Calculated properties

Calculations on an O atom (bonded to 3 In and 1 Zn; 2.21 Å from the defect) at an O vacancy (charge +2; the missing O was bonded to 3 In and 1 Ga; nearest metals Ga at 2.1 Å, In at 2.4 Å, In at 2.4 Å, In at 2.6 Å and In at 3.1 Å) in amorphous InGaZnO4 of low density (5.53 g/cm³) with LAK on r²SCAN geometries (remark: such values missed their lab check; a learned potential made the glass) yield a quadrupole coupling C_Q of ¹⁷O of -2.20 MHz.